First-principles data

compound	symmetry	system	functional	remark	result
Tb(SeO3)Cl	Pnma	-	HSE06 hybrid DFT	-	enthalpy of formation -2.12 eV atom⁻¹
Ba3CoN3	P63/m	-	r2SCAN meta-GGA	-	K0 35 GPa
ZnMnTe2	R3m	neutral Te vacancy	r2SCAN+rVV10	-	change in net magnetic moment per vacancy 0.00 μB
BaAlH5	Pna21	-	r2SCAN meta-GGA	-	modulus of elasticity in shear 25 GPa; E-modulus 63 GPa
GdCu5Al7	Imm2	-	r2SCAN meta-GGA	-	charge-current spin polarization Pj (majority spin positive) 0.00 %; minimum plasma energy ħω_p over all directions 3.54 eV; max. eigenvalue of the ωp tensor 4.72 eV; ρ0λ 19.8 10⁻¹⁶ Ω m²; ρλ along the best axis 15.1 10⁻¹⁶ Ω m²; resistivity scaling figure of merit ρ0 × λ (worst axis) 26.2 10⁻¹⁶ Ω m²
Ti3AgN	Pm-3m	-	r2SCAN meta-GGA	-	enthalpy of formation -0.87 eV atom⁻¹
Sc2Ni2In	P4/mbm	-	r2SCAN meta-GGA	-	theoretical E_gap 0.00 eV
Ca2SnO4	Pbam	ion: O, by: vacancy, directions: 1	HSE06 (on a learned potential's structures, which DFT didn't relax again where its forces were small, with any size correction from that potential's own relaxations, and in HSE06's lattice)	here with no correction for the supercell's size	activation energy for oxygen migration by the vacancy mechanism along the most favourable path, calculated with HSE06 0.90 eV
Bi3TeS2	P-3m1	-	r2SCAN+D4	-	total magnetic moment per atom 0.00 μB per atom
Hf4ZrC5	I4/m	-	GGA-PBEsol	-	modulus of elasticity in shear 186 GPa; E-modulus 445 GPa
AsTeSe2	P1	-	vdW-DF-cx	-	density 5.28 g/cm^3; E_compound − E_competing phases 110 meV per atom
Zr3PbC	Cmcm	(010) surface	r2SCAN meta-GGA	-	r²SCAN adsorption energy of O -2.779 eV
In4GeS4	Pa-3	-	HSEsol	-	enthalpy of formation -0.58 eV atom⁻¹
Pr4C2Br5	C2/m	-	r2SCAN+rVV10	-	density 5.47 g/cm^3; E_compound − E_competing phases -7 meV per atom; N(EF) 0.16 per eV per atom
TiV7	R-3m	-	r2SCAN meta-GGA	-	maximum on-site magnetic moment 1.06 μB; μ0M 0.00 T; absolute spin polarisation at the Fermi level 0.00 %
Zr2V2C3	C2/m	O in dilute solid solution	r2SCAN meta-GGA	-	heat of solution of oxygen on the carbon sublattice -4.84 eV; enthalpy of solution of O substituting for C at the solubility limit 0.94 eV; O_C defect relaxation volume ΔV_rel -1.7 Å^3